Calculated properties

According to r2SCAN with HSE06 band edges, Ba on AlGaSb2(001) (remark: this method failed a lab check: a barrier's change between two contacts on one III–V crystal; this method failed a lab check: a barrier's change between two nitrides or other such compounds on Si or Ge) has an n-type Schottky barrier of 0.13 eV and a p-type Schottky barrier of 0.71 eV.
According to r2SCAN, a Ta₂C contact to Ge(110) has a specific interfacial energy of 1.30 J/m^2.
According to r2SCAN+rVV10, R-3m Sb2Te3(0001) on R-3m Ge4As2Te7(0001) has an ideal work of separation (W_sep) of 0.35 J/m^2, a shortest interatomic distance across the interface of 3.87 Å and an interface dipole of -0.07 eV.
At the HSE06+SOC level, Al0.4375Ga0.5625As0.75P0.25/AlAs on GaAs0.625P0.375(001) shows a CBM of AlAs relative to Al₀.₄₃₇₅Ga₀.₅₆₂₅As₀.₇₅P₀.₂₅ of -0.272 eV, a VBM of Al₀.₄₃₇₅Ga₀.₅₆₂₅As₀.₇₅P₀.₂₅ relative to AlAs of 0.191 eV, a theoretical band gap of Al₀.₄₃₇₅Ga₀.₅₆₂₅As₀.₇₅P₀.₂₅ of 1.926 eV and a theoretical band gap of AlAs of 1.845 eV.